First-principles data

At the r²SCAN level, Na2PuF6 in #71 shows a magnitude of the Pu spin magnetic moment with spin-orbit coupling of 3.39 μB and a net spin magnetisation including spin-orbit coupling of 3.85 μB per formula unit.
According to r²SCAN, VCr3 in #225 has an unscreened plasma frequency of 5.18 eV, a square root of the mean-square Fermi velocity of 4.77 ×10⁵ m/s, a resistivity–mean free path product (ρλ) of 9.54 ×10⁻¹⁶ Ω m² and a spin polarization of the current of -14 %.
According to r²SCAN+rVV10, Hg3SeS in #11 has an energy above the ground-state hull of 93 meV/atom, a cohesion energy of 1.71 eV atom⁻¹, a theoretical density of 8.59 g/cm³ and an energy of formation including the spin-orbit interaction of -0.104 eV atom⁻¹.
According to r²SCAN, Nb5AlSb2 in #140 has an electric field gradient (EFG) Vzz at aluminum nuclei of 0.66 ×10²¹ V/m², an EFG asymmetry (Al) of 0.00, an Al quadrupolar coupling constant CQ (absolute value) of 2.35 MHz, an Al NQR frequency ν_NQR (highest line) of 0.705 MHz, an electric field gradient (EFG) Vzz at antimony nuclei of 14.7 ×10²¹ V/m² and an EFG asymmetry (Sb) of 0.38.
According to r²SCAN, SrScPd in #129 has a ΔEf of -0.5 eV atom⁻¹.
According to r²SCAN+rVV10 shifted to the HSE06 gap, CsK2PuI6 in #146 has a direct absorption edge (α = 1 μm⁻¹) of 4.03 eV, a theoretical absorption edge offset above Eg of 1.06 eV, a direct absorption edge (α = 10 μm⁻¹) of 5.35 eV, a direct-transition absorption coefficient α(589 nm) of 0.00 per μm and an ideal solar cell efficiency η (thickness L = 0.5 μm, direct absorption) of 0.6 %.
According to r²SCAN, La2Rh5P2 in #123 has an unscreened free-carrier plasma energy ħω_p of 3.30 eV, a lowest plasmon energy of 12.54 eV, a −ε1/ε2 at 633 nm of 0.05, a solar absorptance of an opaque sample of 43 %, a VLT (10 nm film) of 25 % and a spectral width of the indefinite-permittivity range of 0.00 eV.
At the r²SCAN+U level, Tl2InNpBr8 in P2/m shows an electric field gradient (EFG) Vzz at thallium nuclei of 7.75 ×10²¹ V/m², an EFG asymmetry (Tl) of 0.78, an electric field gradient (EFG) Vzz at indium nuclei of -13.8 ×10²¹ V/m², an EFG asymmetry (In) of 0.14, an In quadrupolar coupling constant CQ (absolute value) of 257 MHz and an In NQR frequency ν_NQR (highest line) of 42.8 MHz.
At the HSE level, NaMnSeS in Pmmn shows a theoretical energy band gap of 0.9 eV.
At the r²SCAN level, MnCoIr2 in #119 shows a D(EF) with spin-orbit interaction of 1.00 per eV per atom and an atomisation energy per atom including spin-orbit effects of 5.29 eV atom⁻¹.
At the r²SCAN level, Mg2CoGa3 in #63 shows an unscreened plasma frequency of 3.02 eV, a square root of the mean-square Fermi velocity of 3.85 ×10⁵ m/s, a resistivity–mean free path product (ρλ) of 22.8 ×10⁻¹⁶ Ω m², a min. plasma freq. of 2.54 eV, a maximum plasma frequency of 3.51 eV and a product of bulk resistivity and mean free path (ρ0λ) along the optimal axis of 17.5 ×10⁻¹⁶ Ω m².
At the r²SCAN level, Hf2Ni2Cu2InAl in P-4m2 shows an elastic modulus c11 of 255 GPa, an elastic modulus c12 of 81.2 GPa, an elastic modulus c13 of 128 GPa, an elastic modulus c33 of 209 GPa, an elastic modulus c44 of 85.9 GPa and an elastic modulus c66 of 38.4 GPa.